Computed values

Q: What does r²SCAN + T-matrix and Boltzmann transport give for a $\mathrm{Fe_{i}}$ center in rock salt magnesium oxide (charge +3, 5 unpaired electrons, no free-carrier scattering, 1e20 defects/cm³) (remark: this method missed its lab check on dopants that give free carriers; the defect's scattering is probably a little low; leaves out scattering by the defect's spin or reorientation)?
A: The lattice thermal conductivity at 300 K with defect scattering from force-constant changes only (defect mass neglected) is 30.7 W/m·K.

Task: estimate the ωB97X-D3(BJ) result for the transition state for the oxidative addition reaction Rh(CH$_{2}$CHCH$_{2}$)(CO)$_{2}$ + PH$_{3}$ → RhH(CH$_{2}$CHCH$_{2}$)(PH$_{2}$)(CO)$_{2}$ in the gas phase (singlet path).
Answer: absolute frequency of the imaginary mode 43 cm-1 and net Hirshfeld charge on the first reactant moiety 0.04 e

Task: estimate the RPBE//rev-vdW-DF2 result for the splitting of Si$_{3}$H$_{8}$* into SiH$_{3}$SiH$_{2}$* and SiH$_{3}$* on the silicon-terminated (110) face of Mo$_{3}$Si already carrying 8.9 adsorbed chlorine atoms per square nanometer (1.35 nm² cell) (remark: the layer rearranges into a higher form than its reference, and a lower one may exist; DFT didn't follow the whole path; the reactant is unbound in this method, so this means little).
Answer: energy barrier for the surface reaction from the adsorbed initial state 3.97 eV

Q: What does HSE06 at r²SCAN's lattice give for Mg on Zn's site next to Si on Zn's site in wurtzite ZnO in P63mc (charge +2, Cs symmetry) (remark: further local modes may be missing)?
A: The mean Si–O distance (defect Si to 4 O neighbours) is 1.658 Å and the mean Mg–O distance (defect Mg to 3 O neighbours) is 1.944 Å.

Task: estimate the DFT-HSE06 result for a $\mathrm{Ir_{Ga}}$ center in zinc blende gallium arsenide in F-43m (charge +1, spin 1/2, about C3v symmetry, nucleus: As with 1 Ir at 2.40 Å and 3 Ga at 2.48 Å, 2.4 Å from the atom with the most spin) (remark: sensitive to the k-mesh; rough, as it's sensitive to the k-mesh).
Answer: C$_{Q}$(⁷⁵As) -19.2 MHz and EFG asymmetry (V$_{xx}$ − V$_{yy}$)/V$_{zz}$ 0.00

Task: estimate the DFT-r2SCAN result for bromine solute at the Σ9 (114)[1-10] coincidence-site-lattice symmetric tilt boundary in bcc molybdenum (one solute atom per 0.84 nm²) (remark: only its sign was checked against measurements).
Answer: free-surface minus interface segregation energy per solute atom (Rice-Wang, negative = embrittling), with the most stable site on either fracture surface -4.85 eV and change in the Griffith work of interfacial separation due to the solute (most stable site on either fracture surface) -0.92 J/m^2

Q: What does rev-vdW-DF2 give for the band of the umbrella of CH3 bonded to O (3 modes per cell) at the reacting site before the step O-Hf(OMe)3* → O-HfH(OMe)2* + H2C=O (earlier: Hf(OMe)4 monomer binds at O-H and loses OMe as MeOH) on α-cristobalite SiO2(101) with 4.9 single silanols per nm² (1.6 nm² cell) (remark: not checked against measurements)?
A: The IR band intensity per simulation cell (electric field along the surface normal) is 1.0 km/mol.

Q: What does optB86b-vdW give for a parallel bilayer of GaS sliding from AbbA BccB to AbbA CaaC stacking (at -4% biaxial strain, sites lettered from the bottom, anions in capitals) (remark: the same calculation in r2SCAN+rVV10 missed its lab check)?
A: The shear soliton width (Frenkel-Kontorova model) is 4.84 nm.

Q: What does DFT-r2SCAN give for cubic boron phosphide in F-43m (in shear on (111) along [1-10], other stresses relaxed)?
A: The strain normal to the shear plane at 21% shear strain is 1.1 %, the strain normal to the shear plane at 24.5% shear strain is 1.4 %, the strain normal to the shear plane at 28% shear strain is 1.4 %, the strain normal to the shear plane at 31.5% shear strain is 1.6 %, the strain normal to the shear plane at 35% shear strain is 1.8 % and the strain normal to the shear plane at 38.5% shear strain is 3.2 %.

Q: What does r²SCAN molecular dynamics give for one impact of a neutral 25 eV Ar atom on F-dosed clean W(110), 14.2 F atoms/nm² (incident along the normal, aimed at a point 0.1 Å from the highest atom, which is F, on a line that passes 0.08 Å from F 1.6 Å above the top and 1.37 Å from W at the top, slab at 0 K) (remark: one trajectory, not a mean)?
A: The final KE of the retained atoms (t = 371 fs) is 5.32 eV, the potential energy change at the end of the simulation (371 fs) is 8.32 eV and the energy transferred to the surrounding solid, modelled by damping, over the full 371 fs trajectory is 9.93 eV.

Task: estimate the r²SCAN with half a core hole result for the mean spectrum of 8 random O atoms in amorphous oxide with a metal composition of In:Ga:Zn = 3:2:1 (defect-free, quenched sample 6, 1 eV broadening, energy scale calibrated to ZnO's measured peak) (remark: such values missed their lab check; a learned potential made the glass).
Answer: oxygen K-edge XAS onset (0.25 Mb cross-section threshold) 531.61 eV, E$_{centroid}$ (O K-edge XAS, 528–548 eV) 538.72 eV, O K-edge XANES peak energy (peak 1 of 2) 535.8 eV and O K-edge photoabsorption peak location (no. 2 of 2) 539.9 eV

Q: What does r²SCAN on HSE06 geometries give for the $\mathrm{Cl_{O}}$-$\mathrm{H_{i}}$ associate in m-zirconia (charge +1, spin 1/2, on the O site with 3 Zr at a mean 2.09 Å, about C1 symmetry, nucleus: H with 1 O at 0.97 Å and 1 Zr at 2.39 Å, part of the defect, 2.7 Å from the atom with the most spin) (remark: this charge is never the stable one)?
A: The isotropic ¹H HFCC a$_{iso}$ is 2.38 MHz, the ¹H anisotropic hyperfine constant b (A∥ = a + 2b) is 2.58 MHz and the net unpaired spin inside the atomic Voronoi polyhedron is 0.033 electrons.

Q: What does HSE06 ΔSCF on r²SCAN geometries give for the $\mathrm{Al_{Ti}}$-$\mathrm{V_{O}}$ associate in antiferrodistortive strontium titanate (charge +1, on the O site with 2 Ti at 1.96 Å and 4 Sr at 2.76 Å, atom: Al with 5 O at 1.78 to 1.90 Å, part of the defect) (remark: such values missed their lab check, which had only other elements)?
A: The Al 2p binding energy minus that of aluminum substituting for titanium in charge state -1 is 0.02 eV.

Task: estimate the PBE0-D3(BJ)//ωB97X-D3(BJ) result for the gas-phase dissociation Cr(CO)4(SMe2) → Cr(CO)4 + Me2S (remark: not checked against measurements).
Answer: bond dissociation energy at 0 K 1.57 eV

Task: estimate the ωB97X-D3(BJ) result for Rh(acac)(CO) + HBr → RhH(acac)Br(CO) (gas-phase oxidative addition) (acac: acetylacetonate).
Answer: ΔS$_{r}$(T = 298 K, P = 1 bar) -146.6 J/(mol K) and ΔZPVE from reactants to products 9.4 kJ mol⁻¹

Task: estimate the r²SCAN+rVV10 on rev-vdW-DF2 geometries result for an ordered monolayer of the phosphonic acid C4H11O3P (R-PO(OH)2 → RPO3H* + ½ H2, R = butyl) on bare RuAl(110) (remark: this kind of calculation missed its lab check; r2SCAN+rVV10's magnetism here may be an artefact).
Answer: coverage Γ with the lowest energy per adsorbed molecule (3.19 or 3.99) 3.19 molecules/nm²